Simulation summary

Compound & Space group & Method & Formation energy [eV/atom] \\
\hline
TaNbSe$_5$ & #107 & MACE-MPA-0 (machine-learned potential) & -0.27 \\